Computed values

Formula  Symmetry  Theory  Remark  Result
PdHfSi  C2/m, No. 12  LDA  doubtful: it includes the strain energy of another functional's geometry  heat of formation -0.93 eV atom⁻¹
Pt5Ag  Cmmm  MACE-MPA-0 (machine-learned potential)  without LO-TO splitting  highest Γ-point phonon frequency 176 cm^-1
Ga5InAs5Sb  P3m1, No. 156  PBEsol  -  heat of formation -0.22 eV atom⁻¹
Bi2S2Te  I4/mmm, No. 139  PBEsol  -  calculated band gap Eg 0.00 eV